| Crystal | Symmetry | System | Method | Remark | Maximum local magnetic moment at a rigid opening of 1.4 Å [Bohr magnetons] | Maximum local magnetic moment at a rigid opening of 1.9 Å [Bohr magnetons] | Maximum local magnetic moment at a rigid opening of 2.6 Å [Bohr magnetons] | Maximum local magnetic moment at a rigid opening of 3.6 Å [Bohr magnetons] |
|---|---|---|---|---|---|---|---|---|
| SiC (carborundum) | P6$_3$mc, No. 186 | decohesion between adjacent (10$\bar{1}$0) planes, 6H polytype, a cut that shares one atomic plane's atoms between the two sides, with Si and C outermost on both sides | DFT-r2SCAN | this cut was chosen for its relaxed work, and a flat one may break fewer bonds | 0.27 | 0.40 | 0.43 | 0.44 |